[transition-state theory with Eckart tunneling on ωB97M-V//ωB97X-D3(BJ)] BCl3 + CH3 → BCl2 + CH3Cl (abstraction, gas phase): high-pressure-limit log₁₀(reaction efficiency per collision) at 100 °C = -24.5, high-pressure-limit log₁₀(reaction efficiency per collision) at 200 °C = -20.1, high-pressure-limit log₁₀(reaction efficiency per collision) at 300 °C = -17.2, high-pressure-limit log₁₀(reaction efficiency per collision) at 400 °C = -15.2
[ωB97X-D3(BJ)] the gas-phase oxidative addition Ir(C2H4)(acac) + Si2H6 → Ir(C2H4)(SiH3)2(acac), acac: acetylacetonate (remark: the bond is only partly broken in the product): product Si-Si distance (bond broken in the reaction) = 2.78 angstrom, bond order (Mayer) of the cleaved silicon–silicon bond in the reaction product = 0.29, length of the newly formed Ir–Si bond in the product = 2.31 angstrom, Hirshfeld partial charge on Ir in the reaction product = 0.13 e
[rev-vdW-DF2] breakup of surface-bound CNC(CH2)NC into adsorbed CH2CNC and CN fragments on the (0001) face of ruthenium already carrying 7.9 CH per square nanometer, in-plane cell area 1.02 nm² (remark: this method missed its lab check on clean surfaces' barriers; the layer has a lower arrangement that the search missed; counts from the reactant's rearranged layer): ΔEa,app (covered − clean), with gas-phase reference states = 0.67 eV
[PBEsol on HSE06 geometries] Hf0.5Zr0.5O2/SiO2 on Si(001), model's 2 Si atoms bonded to three Si and one H in the Si in a stack (remark: atoms' shifts narrowly missed their lab check; one small model of the interface; the frozen core made Si's shifts 12% too large in test molecules): mean initial-state Si 2p binding energy shift relative to the average in the Si interior = -0.12 eV, lowest initial-state Si 2p BE shift with respect to the average line position in the Si interior = -0.21 eV, highest initial-state Si 2p XPS chemical shift from the mean peak position inside the silicon = -0.02 eV